Computed values

| crystal | space group | functional | result |
|---|---|---|---|
| monoclinic CrBaF5 | C2/c, No. 15 | r2SCAN+U | hole effective mass along the a axis 17 m0; mh* along b 28 m0 |
| cubic Ce2Zr2O7 (cerium zirconate) | Fd-3m, No. 227 | r2SCAN+U | Pugh ratio (K/G) 2.10; longitudinal speed of sound 6.73 km s⁻¹; transverse speed of sound 3.64 km s⁻¹; Debye-averaged speed of sound 4.06 km s⁻¹; ΘD 500 K; minimum lattice thermal conductivity 1.3 W m-1 K-1 |
| Ag4Au2Bi3 | C2/m | DFT (r2SCAN) | average atomic basin volume of silver from Bader analysis 19.3 Å^3; average atomic basin volume of gold from Bader analysis 22.6 Å^3; average atomic basin volume of bismuth from Bader analysis 26.4 Å^3 |
| hexagonal Fe2Mg | P6_3/mmc, No. 194 | DFT (r2SCAN) | maximum ρλ over the transport axes 16.9 ×10⁻¹⁶ Ω m²; transport spin polarisation 86 % |
| tetragonal SnZnMg6 | P4/mmm, No. 123 | DFT (r2SCAN) | bare plasma frequency ωpl 6.80 eV; rms Fermi velocity ⟨v_F²⟩^(1/2) 10.2 ×10⁵ m/s; interconnect figure of merit ρλ 11.4 ×10⁻¹⁶ Ω m²; lowest Drude plasma frequency 6.73 eV; largest intraband plasma frequency 6.83 eV; resistivity–mean free path product along the best axis 11.3 ×10⁻¹⁶ Ω m² |
| RbPu3I8 | R-3m | r2SCAN+rVV10 | I 5p-band center vs. EF (occupied states) -3.90 eV |
| cubic Ni2Gd | Fd-3m, No. 227 | DFT (r2SCAN) | CIELAB lightness 81; CIELAB a* 2; CIE 1976 b* coordinate 2; CIE 1976 a,b chroma 3 |
| Ni2RhInB | P4/mmm | DFT (r2SCAN) | bare plasma frequency ωpl 4.13 eV; rms Fermi velocity ⟨v_F²⟩^(1/2) 3.59 ×10⁵ m/s; interconnect figure of merit ρλ 11.7 ×10⁻¹⁶ Ω m²; lowest Drude plasma frequency 3.69 eV; largest intraband plasma frequency 4.33 eV; resistivity–mean free path product along the best axis 10.9 ×10⁻¹⁶ Ω m² |